Calculated properties

crystal  space group  system  method  remark  result  lab value
tetragonal MgNbNi$_2$  P4/mmm, No. 123  -  HSEsol  doubtful  N(E) within ~0.2 eV of E$_F$ 0.401 states/eV per atom; Fermi velocity averaged over the Fermi surface 5.222 10⁵ m/s  -
rhombohedral CrGeS$_2$  R$\bar{3}$m, No. 166  -  PBEsol  not the ground state  net magnetic moment μ 0.69 μ_B/atom  -
rhombohedral Na$_2$HfWO$_6$  R$\bar{3}$, No. 148  -  r2SCAN  -  cell volume per atom 12.0 Å³ per atom  -
monoclinic SrLi$_2$SiSSe$_3$  Cm, No. 8  -  PBEsol  -  cell volume per atom 22.1 Å³ per atom  -
monoclinic NiAl$_3$  C2/m, No. 12  ε = +2% along [100], all other strain components zero  r2SCAN  -  N(E) within ~0.2 eV of E$_F$ 0.457 states/eV per atom; Fermi velocity averaged over the Fermi surface 6.811 10⁵ m/s; energy difference ΔE with respect to the unstrained lattice 2.442 meV/atom; uniaxial stress (tension positive) 2.852 GPa  -
33R-SiC  R3m, No. 160  (0001) biaxial strain, ε$_∥$ = +3%, ε$_⊥$ = 0  r2SCAN  -  lowest zone-center optical phonon frequency (negative if imaginary) 85.34 cm-1; average high-frequency dielectric constant 6.781; long-wavelength refractive index n$_∞$ averaged over polarisation directions 2.604; birefringence (n$_e$ − n$_o$) -0.007  unstrained SiC (hexagonal (moissanite), P63mc): refractive index = 2.65 (single crystal); unstrained SiC (phase not stated): electronic permittivity = 6.7 (table mostly at 300 K), size of the birefringence = 0.043 (single crystal, at 589 nm)
Ruddlesden–Popper NaLaTiO$_4$  -  -  PBEsol  -  lowest zone-center optical phonon frequency (negative if imaginary) 66.65 cm-1  -
tetragonal NbRh$_2$Al$_3$  P4/mmm, No. 123  -  PBEsol  -  cell volume per atom 14.2 Å³ per atom  -
FeCu2Ga4  I4/mmm  on the lattice of FeCu2Al4  optB86b-vdW  -  calculated energy band gap 0.00 eV  -
tetragonal HfSnSe  P4/nmm, No. 129  -  PBEsol  -  elastic constant C$_{44}$ 41.43 GPa; VRH Poisson's ratio 0.280; polycrystalline longitudinal sound velocity 4.298 km/s; S-wave velocity of the polycrystalline material 2.375 km/s; Debye temperature Θ$_D$ from the average sound velocity 285.5 K  -
trigonal Ba$_2$H$_3$Br  P$\bar{3}$m1, No. 164  in the Ba$_2$H$_3$I lattice  PBEsol  -  total (electronic + ionic) dielectric constant 12.9  -
tetragonal NiCu$_4$Al$_5$  P4/mmm, No. 123  -  LAK  -  calculated energy band gap 0.00 eV  -
Lu2S3  R-3  -  PBEsol  -  lowest zone-center optical phonon frequency (negative if imaginary) 68.60 cm-1; average high-frequency dielectric constant 6.360; long-wavelength refractive index n$_∞$ averaged over polarisation directions 2.522; birefringence (n$_e$ − n$_o$) -0.143  -
Li2ClBr  P-4m2  at 0.5 GPa  r2SCAN+D3(BJ)  -  lowest zone-center optical phonon frequency (negative if imaginary) 87.59 cm-1; average high-frequency dielectric constant 2.588; long-wavelength refractive index n$_∞$ averaged over polarisation directions 1.609; birefringence (n$_e$ − n$_o$) -0.001  -
hexagonal La$_3$Rh$_2$In$_3$  P$\bar{6}$2m, No. 189  in the Sc$_3$Rh$_2$In$_3$ lattice  HSE12s  -  N(E) within ~0.2 eV of E$_F$ 0.626 states/eV per atom  -
monoclinic AgBi$_3$O$_6$  P2/m, No. 10  in the CuBi$_3$O$_6$ lattice  HSE06  -  calculated energy band gap 1.61 eV  -
LaPtCu2  R3m  -  HSEsol  -  cell volume per atom 19.1 Å³ per atom  -
tetragonal BaCuSn$_3$  I4mm, No. 107  (100) biaxial strain, ε = -1%  r2SCAN+SOC  -  calculated energy band gap 0.00 eV  -
tetragonal IrNiCu  I4mm, No. 107  under 5 GPa pressure  PBEsol  without LO-TO splitting  top zone-centre optical mode 278 cm-1  -
Hg2SSe  P-4m2  -  HSE12  -  calculated energy band gap 0.31 eV  -
trigonal TaNb$_2$RuN$_4$  P3m1, No. 156  -  SCAN  -  N(E) within ~0.2 eV of E$_F$ 0.468 states/eV per atom  -
AgGa4AlTe8  P-42m  -  LDA  without LO-TO splitting  top zone-centre optical mode 317 cm-1  -
tetragonal AlPSe$_4$  I$\bar{4}$, No. 82  -  HSE06@PBE  -  calculated min. direct gap 2.485 eV  -
rhombohedral CaSnSe$_2$  R$\bar{3}$m, No. 166  -  PBEsol  doubtful  total (electronic + ionic) dielectric constant 34.2  -
rhombohedral BeCd$_3$S$_2$Se$_2$  R3m, No. 160  (10$\bar{1}$0) biaxial strain, ε = +0.5%  r2SCAN  -  energy difference ΔE with respect to the unstrained lattice 0.347 meV/atom; mean in-plane stress (negative in compression) 0.459 GPa  -
RbKAuP  P21/m  -  PET-OMAD-S (machine-learned potential)  -  cell volume per atom 28.7 Å³ per atom  -
tetragonal Ba$_4$GeAs  P4/mmm, No. 123  -  r2SCAN  -  N(E) within ~0.4 eV of E$_F$ 0.528 states/eV per atom; highest Γ-point phonon frequency of the simulation cell 130.0 cm-1  -
rhombohedral RaGa$_2$H$_6$  R3m, No. 160  -  r2SCAN+D3(BJ)  -  lowest zone-center optical phonon frequency (negative if imaginary) -262.0 cm-1  -
wurtzite InN  -  strained +3% in shear between [1$\bar{1}$00] and [0001]  CAM-B3LYP  -  energy difference ΔE with respect to the unstrained lattice 2.910 meV/atom; σ$_{shear}$ 1.968 GPa  -
tetragonal ScZrRuCu  P4mm, No. 99  -  PBEsol  -  compression modulus 133 GPa  -
orthorhombic BaMg$_2$SeS$_2$  Immm, No. 71  -  TASK  -  hole effective mass m$_h$* harmonically averaged over directions 0.548 m_e  -
cubic Ba$_2$LaFeO$_6$  Fm$\bar{3}$m, No. 225  -  SevenNet-0 (machine-learned potential)  not the ground state  compression modulus 98 GPa  -